1. stannite CdCu2S4Sn (001) in I-42m: r2SCAN+rVV10 E_surf 0.48 J/m2
2. Al6Ge5 (21-31) in R-3c: r²SCAN E_surf 0.84 J/m2
3. Ca3Ni4Si4 (114) in Immm, no spin: r²SCAN E_surf 1.18 J/m2
4. P3Sr (20-1) in C2/m: r²SCAN E_surf 0.54 J/m2